Simulation summary

Crystal & Space group & Functional & Remark & Formation energy per atom [eV atom⁻¹] \\
\hline
Li2BaAsP & I4mm & r²SCAN & - & -1.02 \\
Ga$_2$Au$_3$Sr & No. 191 & LDA & - & -0.52 \\
Ni$_2$Fe$_5$Mn & No. 123 & r²SCAN & - & 0.03 \\
InTeF & P-1 & PBEsol+D3 & doubtful: it includes the strain energy of another functional's geometry & -1.22 \\